First-principles data

tetragonal germanium dioxide, Mo on the Ge site (MoGe), spin-polarized, total moment 0 μB at charge state +2 and 1 μB at charge state +1; r2SCAN (remark: such values missed their lab check); 0 K emission peak width (FWHM) for capture of a CBM electron by the +2 charge state: 0.55 eV
F dopant at the O site of amorphous In-Zn-O with cation ratio In:Zn = 1:1, site: O, original first shell: 3 Zn at 1.97/1.98/2.02 Å + 1 In at 2.21 Å; HSE06 (remark: a learned potential made the glass; not checked against measurements; one site in one model); Fermi level, counted upwards from the conduction band minimum, at which the ion takes two electrons and parts into a neutral O vacancy and a distant ion (charge +1): 1.26 eV
α-cristobalite SiO2(101) with a single-silanol density of 4.9 nm⁻², loss peak (mostly the antisymmetric deformation of CH3 bonded to Si) in the infrared difference spectrum (after less before, reacting groups only, field normal to the surface, 20 cm-1 line width) of the step O-SiMe3* + AlCl3 → O-AlCl2* + SiMe3Cl (earlier: SiMe3(NMe2) binds at O-H and loses NMe2 as HNMe2), 1.6 nm² per periodic cell; r2SCAN+rVV10 (remark: such values missed their lab check in r2SCAN+rVV10; the product may have lower forms); band position (harmonic approximation): 1464 cm-1
otherwise H-passivated Si(001)-(2 × 1) surface, reaction Ge2H5* + H* → GeH2* + GeH4(g) (elimination from an adsorbed fragment; the group's GeH3 leaves with the other site's H, and its Ge atom bonds to that site) at the two atoms of one dimer (Ge-Ge2H5 and Ge-H), A_cell = 2.36 nm²; r2SCAN+rVV10 (remark: its k-points omit Γ, so the gap may be too wide); calculated band gap of the thin slab before the reaction step (surface states included): 1.99 eV